r2SCAN+rVV10 run on ZrPtS3Te in P3m1, no. 156 finished: calculated widest band gap in the vicinity of the Fermi level = 0.268 eV, calculated electronic gap between occupied and empty levels = 0.268 eV
DFT-HSE06 run on pyrite-type PbO2 in Pa-3, Ni substituting for Pb, 1 in 8 finished: calculated widest band gap in the vicinity of the Fermi level = 0.470 eV, calculated electronic gap between occupied and empty levels = 0.470 eV; vs experiment: undoped PbO2 (β, P42/mnm): optical gap 1.7 eV
evGW0@r2SCAN run on SnGe3S2Se2 in Cm, no. 8 finished: calculated widest band gap in the vicinity of the Fermi level = 1.269 eV, calculated electronic gap between occupied and empty levels = 1.269 eV
DD-RSH-CAM run on ferroelectric lithium tantalate in R3c, no. 161, aluminum incorporated on the tantalum sublattice (Al_Ta), 1 in 8 (remark: doubtful) finished: calculated widest band gap in the vicinity of the Fermi level = 2.406 eV; vs experiment: undoped LiTaO3 (R3c): band gap 4.7 eV
SCAN run on Si5CGe4 in I-4, V substituting for Si (next to 1 C), 1 in 15 finished: calculated widest band gap in the vicinity of the Fermi level = 0.620 eV, calculated electronic gap between occupied and empty levels = 0.620 eV
DFT-r2SCAN run on CaZnO2 in Pnma, no. 62, neutral calcium vacancy (V_Ca), 32-atom cell finished: calculated widest band gap in the vicinity of the Fermi level = 2.563 eV, calculated electronic gap between occupied and empty levels = 0.000 eV
DFT-HSE06 run on manganese(II) hexafluorotitanate (MnTiF6) in Fm-3m, no. 225 finished: calculated widest band gap in the vicinity of the Fermi level = 3.980 eV, calculated electronic gap between occupied and empty levels = 3.980 eV, maximum atom-resolved spin moment = 4.475 μ_B
DFT-HSE06 run on ordered Mg0.5Hg0.5S in I-42d, no. 122, arsenic incorporated on the sulfur sublattice (As_S), 1 in 16 (remark: doubtful) finished: calculated widest band gap in the vicinity of the Fermi level = 0.894 eV, total spin moment per cell = 1 μ_B, maximum atom-resolved spin moment = 0.379 μ_B
DFT-r2SCAN run on cubic magnesium germanide, beryllium incorporated on the magnesium sublattice (Be_Mg), 1 in 32 finished: calculated widest band gap in the vicinity of the Fermi level = 0.418 eV, calculated electronic gap between occupied and empty levels = 0.418 eV; vs experiment: undoped Mg2Ge (Fm-3m): band gap 0.53 eV (300 K, indirect)
DFT-HSE06 run on AgTl2CrCl6 in C2/m, no. 12, neutral chlorine interstitial (Cl_i), 30-atom cell finished: calculated widest band gap in the vicinity of the Fermi level = 2.645 eV, calculated electronic gap between occupied and empty levels = 0.232 eV, total spin moment per cell = 8 μ_B, maximum atom-resolved spin moment = 2.839 μ_B
HISS run on Sb2AsS2 in C2/m, no. 12, nickel incorporated on the antimony sublattice (Ni_Sb) (3-fold site), 1 in 12 finished: calculated widest band gap in the vicinity of the Fermi level = 0.744 eV, calculated electronic gap between occupied and empty levels = 0.000 eV, total spin moment per cell = 1 μ_B, maximum atom-resolved spin moment = 1.162 μ_B
PBEsol0 run on 3R-copper indium oxide finished: calculated widest band gap in the vicinity of the Fermi level = 2.370 eV, calculated electronic gap between occupied and empty levels = 2.370 eV